{"formula": "CsGeTaS5", "sg": "P-1", "xc": "r²SCAN", "volume [Å³ per atom]": 28}
{"formula": "Ti8O13", "sg": "#148", "xc": "r2SCAN+rVV10", "volume [Å³ per atom]": 11}